First-principles data

| Formula | Symmetry | System | Functional | Remark | Result |
|---|---|---|---|---|---|
| amorphous-phase SiO$_2$ | - | reaction Si-O + NH3 → Si-NH2 + H-O of one molecule with one Si-O bond, product of attack on a representative 1.63 Å Si–O bond, attacked Si initially coordinated by 4 O, leaving O by 2 Si at 125° to that bond | r2SCAN+rVV10 | a learned potential made the glass; other bonds change too | Bader charge of the attacked Si 3.23 e; Bader charge of the leaving O -1.44 e; Bader charge of the molecule's N -1.66 e; Bader charge of the transferred H 0.63 e |
| In-Zn-O in the amorphous phase (In:Zn at. ratio 2:1) | - | In atom (neighbours O at 2.08, 2.13, 2.13, 2.18, 2.25 and 2.49 Å; nearest metal Zn at 3.09 Å; 5.25 Å from the defect) at an O vacancy (charge +1; the missing O was bonded to 1 In and 2 Zn; nearest metals Zn at 1.8 Å, In at 2.1 Å, Zn at 2.5 Å, In at 3.5 Å and In at 3.5 Å) | HSE06 on r2SCAN geometries | not checked against measurements; a learned potential made the glass; this method's Ga and In couplings were 30 to 70% too small in two measured radicals; the isotropic part lacks core polarization; this form is never the stable one in HSE06 | isotropic ¹¹⁵In hyperfine coupling 35.1 MHz; principal ¹¹⁵In hyperfine value (smallest in size) 33.7 MHz; principal ¹¹⁵In hyperfine value (middle in size) 33.8 MHz; principal ¹¹⁵In hyperfine value (largest in size) 37.7 MHz |
| SiH$_4$ on the bare InP(110) surface | - | undissociated, 0.68 molecules/nm² | RPA+rSE@PBEsol//r2SCAN+rVV10 | not checked against measurements | adsorption energy (negative if bound) -0.31 eV |
| CH4 adsorbed on amorphous Si3N4 with 4.3 NH2 and 4.3 NH per nm² | - | coverage 0.86 per nm², intact | r2SCAN+rVV10 | one small patch, and a learned potential made the glass; the surface is metastable, as it has a lower form | deformation energy of the surface 0.00 eV; deformation energy of the adsorbate 0.00 eV; interaction energy of the deformed adsorbate and surface -0.20 eV; nonlocal dispersion term of the adsorption energy -0.12 eV; zero-point energy change on adsorption 0.03 eV; highest harmonic wavenumber of the adsorbate 3134 cm-1 |
| Br⁻ formation from gaseous SiF$_2$ClBr by electron-induced ion-pair dissociation, leaving SiF$_2$Cl⁺ | - | - | r2SCAN-D4//ωB97X-D3(BJ) | not checked against measurements | thermochemical threshold energy at 0 K 9.43 eV |
| Cu(111) (clean surface) | - | reaction [C2H5O]* + Hf(OtBu)4 → OtBu* + [C2H5O]Hf(OtBu)3 (Hf(OtBu)4 = tetrakis(tert-butoxo)hafnium) at a full inhibitor layer of ethanol (bound by EtOH → C2H5O* + ½ H2; 4.7 per nm²), less one molecule per cell,, 1.48 nm² surface unit cell, gas-phase pressure of 10 Pa | transition-state theory on rev-vdW-DF2//r2SCAN+rVV10 | not checked against measurements; with estimated vibrations | Arrhenius activation energy of desorption of the gaseous product (250 °C) 0.90 eV; log10 of the rate constant of desorption of the gaseous product in s⁻¹ (250 °C) 10.3 |
| otherwise hydrogen-terminated Si(001) 2x1 surface | - | reaction H2O(g) → OH* + H* (dissociative adsorption) at neighbouring atoms of two dimers in one row (bare Si and bare Si), surface supercell of 2.36 nm² | ωB97M-V//r2SCAN+rVV10 | not checked against measurements | adsorption energy before reaction (negative if bound) -0.97 eV; reaction energy (from the separated reactants to the product) -3.23 eV |
| the reaction CHCCHC* → CCHC* + CH* on Rh(111) | - | - | rev-vdW-DF2 | a much lower path may exist | C-C distance in the transition state (breaking bond) 2.36 Å; magnitude of the transition state's imaginary frequency (rigid slab) 216 cm-1; net Bader charge on the adsorbate in the transition state -0.77 e; zero-point correction to the forward barrier -0.06 eV |
| [Ru(C$_6$H$_5$N$_3$)(H$_2$O)$_5$]2+ in water | - | octahedral, singlet, ligand bound by 1 ring N, protonated at ring N; ligand, in any protonation state: benzotriazole | B3LYP-D4/C-PCM with no outer waters | - | bond length from Ru to the ligand's ring N 2.004 Å; shortest bond length from Ru to water 2.127 Å; longest bond length from Ru to water 2.172 Å |
| monoclinic HfO$_2$ | - | Pd incorporated on the Hf sublattice (Pd$_{Hf}$), most favourable atomic arrangement for each defect charge | HSE | not checked against measurements | relaxation volume (charge 0) -1.8 Å³; slope of the formation energy with tensile biaxial strain in the (001) plane (charge 0) 103 meV/%; slope of the formation energy with tensile strain under uniaxial stress along [100] (charge 0) 2 meV/% |
| the gas-phase dissociation CoOCl → CoCl + O | - | - | B2GP-PLYP-D3(BJ)//ωB97X-D3(BJ) | not checked against measurements; spin-contaminated; an electronic state is unsure | bond dissociation energy at 0 K 4.83 eV |
| NH$_3$-promoted aqueous-phase hydrolysis of the Ga-P linkage in the Ga(OH)$_2$(H$_2$O)-PH$_2$ cluster representing GaP | - | 1 M etchant, +3 explicit H2O, hydrolytic cleavage | ωB97M-V/SMD//B3LYP-D4 | this method missed its lab check; includes the metal's uptake of water; the metal may hold too few waters | electronic energy of the reactant complex relative to the separated reactants -97.6 kJ/mol; electronic energy of the first transition state relative to the separated reactants (H transfer) 1.5 kJ/mol; electronic energy of the intermediate relative to the separated reactants (with the bond whole and no new group other than water on the metal) -45.1 kJ/mol; electronic energy of the second transition state relative to the separated reactants (Ga-P breaks and H transfer) -45.6 kJ/mol; electronic energy of the product complex relative to the separated reactants -89.8 kJ/mol |
| a-In–Ga–Zn–O with cation ratio In:Ga:Zn = 5:1:6 | - | Zn atom (bonded to 4 O; 3.81 Å from the defect) at an O vacancy holding one H (charge -1; as H on metal; the missing O was bonded to 2 In and 2 Zn; nearest metals Zn at 1.9 Å, In at 2.1 Å, In at 2.1 Å, Zn at 2.5 Å and In at 3.2 Å) | r²SCAN | not checked against measurements; a learned potential made the glass; it may ionize in a larger cell; metals trap two of the electrons, and in HSE06 such forms are almost never as stable as charge +1; without the cell's charged background, about 0.2 eV higher per unit of positive charge; with the core hole its sign may differ | initial-state Zn 1s binding-energy shift (relative to its element's mean in the defect-free film) 0.38 eV; initial-state Zn 1s binding-energy shift (relative to the same atom without the defect) 0.08 eV |
| IrAl | Pm-3m | interstitial F, most stable site, F next to 2 Al and 2 Ir, F taken from F2 gas | RPBE on rescaled r2SCAN geometries | not checked against measurements; the real crystal is probably full of vacancies, unlike this ideal one | solution energy (without zero-point energy) 2.08 eV; solution energy (with zero-point energy from r2SCAN) 2.12 eV |
| the gas-phase dissociative electron attachment e⁻ + SiHI2 → SiHI + I⁻ | - | - | B2GP-PLYP-D3(BJ)//ωB97X-D3(BJ) | not checked against measurements | thermochemical threshold energy at 0 K -0.94 eV |
| a-Al$_2$O$_3$ (7.2 OH/nm²) | - | acetic acid adsorbed, supercell area of 1.11 nm² | optB88-vdW//r2SCAN+rVV10 | not checked against measurements; includes a surface proton's move; one patch of a glass that a learned potential made; the slab has a lower form | molecular adsorption energy (negative if bound) -1.42 eV |
| gaseous NiOCl⁻ | - | triplet, anion of: chlorooxonickel | ωB97X-D3(BJ) | - | zero-point energy 0.093 eV |
| Cl at the Σ19 (116)[1-10] symmetric tilt grain boundary in bcc Mo | - | interstitial, 1.63 solute atoms per nm² | r²SCAN | - | shortest Cl-Mo distance 2.41 Å; Bader charge of the Cl solute -0.88 e; expansion normal to the boundary, relative to the clean one 0.14 Å |
| Ga-Zn-O in the amorphous phase (Ga:Zn at. ratio 5:1) | - | O atom (bonded to 3 Ga; 3.99 Å from the defect) at an O vacancy holding one H (charge -1; as H on metal; the missing O was bonded to 3 Ga; nearest metals Ga at 1.5 Å, Ga at 1.7 Å, Ga at 2.1 Å, Ga at 3.2 Å and Ga at 3.4 Å) | r²SCAN | not checked against measurements; a learned potential made the glass; metals trap two of the electrons, and in HSE06 such forms are almost never as stable as charge +1; without the cell's charged background, about 0.2 eV higher per unit of positive charge; with the core hole its sign may differ | initial-state O 1s binding-energy shift (relative to its element's mean in the defect-free film) -0.58 eV; initial-state O 1s binding-energy shift (relative to the same atom without the defect) -0.16 eV |
| gas-phase dissociative electron attachment e⁻ + WF6(PMe3) → WF6⁻ + PMe3 | - | - | B2GP-PLYP-D3(BJ)//ωB97X-D3(BJ) | not checked against measurements | thermochemical threshold energy at 0 K -2.31 eV |
| otherwise H-passivated 4H-SiC(000$\bar{1}$) | - | reaction SiCl4(g) → SiCl3* + Cl* (dissociative adsorption) at two neighbouring top atoms (bare C and bare C), surface supercell of 0.98 nm² | r2SCAN+rVV10 | - | Bader charge of the reacting Si atom at the transition state 2.93 e; Bader charge of the reacting Cl atom at the transition state -0.67 e |
| gas-phase dissociation SiH3(OiPr) → SiH2(OiPr) + H | - | - | PBE0-D3(BJ)//ωB97X-D3(BJ) | not checked against measurements | bond dissociation energy at 0 K 3.70 eV |
| O-Hf2 dangling bond near the amorphous-HfO$_2$/monolayer-WS$_2$ heterointerface | - | z = 1.2 Å into amorphous HfO$_2$, with z = 0 at interface 1 | TASK | one site in one model; the same calculation in HSE06 missed its lab check | effective correlation energy U (charge 0) -0.21 eV |
| Si–Si bond breaking by HF attack on Si(SiH$_3$)$_2$(OH)-SiH$_3$ in water (cluster model for Si) | - | associative alternative to the lowest reaction path identified, at 1 M etchant with 4 more explicit waters | LC-ωPBE-D3(BJ)/SMD//B3LYP-D4 | this method missed its lab check | Gibbs energy barrier at 25 °C (largest rise from the reactants or any minimum reached first) 110.0 kJ/mol |
| dissociative ionization of gas-phase GeF(OH)$_2$ by electron impact to give Ge(OH)$_2$⁺ + F + 2e⁻ | - | - | B2GP-PLYP-D3(BJ)//ωB97X-D3(BJ) | not checked against measurements | thermochemical threshold energy at 0 K 12.78 eV |
| reaction Al(CH3CH(CH2)CH3)* → Al* + CH3CH(CH2)CH3* on Al-terminated γ-TiAl(110) | - | - | r2SCAN+rVV10//rev-vdW-DF2 | this method puts whole depositions too far uphill; the slab's lower magnetic state isn't used | reaction energy (each species adsorbed separately) 1.28 eV |
| H-passivated GaN(0001), except at the reaction site | - | reaction NH2* + H* → NH3(g) (recombinative desorption) at two neighbouring top atoms (Al-NH2 and Ga-H), 3/4 ML H, 1.05 nm² supercell | rev-vdW-DF2//r2SCAN+rVV10 | not checked against measurements | reaction energy (to the separated products) 2.74 eV; reaction energy (to the adsorbed products, before desorption) 0.76 eV; desorption energy of the gaseous product 1.98 eV |
| In$_2$O$_3$ with an amorphous structure | - | O atom (neighbours In at 2.04 Å (which has 5 O), In at 2.12 Å (6 O), In at 2.13 Å (5 O); 2.6 Å from the defect) at an O vacancy (charge +2; the missing O was bonded to 4 In; nearest metals In at 2.3 Å, In at 2.5 Å, In at 2.5 Å, In at 2.6 Å and In at 3.1 Å), spectral broadening 1 eV, measured ZnO peak used as the energy calibration standard | LAK with a full core hole on r2SCAN geometries | not checked against measurements; a learned potential made the glass | peak cross-section of the O K-edge absorption (1st of 3 peaks) 1.00 Mb; peak cross-section of the O K-edge absorption (2nd of 3 peaks) 0.75 Mb; peak cross-section of the O K-edge absorption (3rd of 3 peaks) 0.41 Mb |
| Ta$_2$C | P$\bar{3}$m1, no. 164 | vacancy-mediated migration of Mo, Ta-substitutional, in a pair with V_Ta, rich limits at Δμ$_i$ = 0 or zero vacancy formation energy, whichever is reached first, without other compounds | RPBE on r2SCAN geometries | the same calculation in r2SCAN missed its lab check; diffusion in real samples may be far faster | activation energy of diffusion with equilibrium vacancies (Ta-rich) 8.20 eV; activation energy of diffusion with equilibrium vacancies (C-rich) 7.21 eV |
| trimethylindium (TMIn) adsorbed on a bare Ru(0001) slab | - | coverage 0.99 per nm², reacted: split into InCH3 (on Ru) and 2 × CH3 (on Ru), 2 In-C bonds opened | r2SCAN+rVV10 | this method missed its lab check | reactive adsorption energy from the gas (negative if exothermic) -4.24 eV |
| GaAs (F-43m) with Be on 6.25% of the Ga sites (1.4×10²¹ cm⁻³) | - | periodic array of neutral dopants, at the undoped r2SCAN lattice, no spin-orbit coupling | HSE06 on r2SCAN geometries | not checked against measurements | Fermi level below the valence band edge 0.353 eV; Fermi level below the conduction band edge 1.684 eV |
| reaction CFBr$_2$I(g) → CBr$_2$I(g) + F(g) | - | - | r2SCAN-D4//ωB97X-D3(BJ) | not checked against measurements | bond dissociation energy at 0 K 4.26 eV |